Calculated properties

r2SCAN+rVV10 run on (20-1)-oriented Ba2Rh2Sn surface in C2/c finished: E_surf = 0.82 J/m2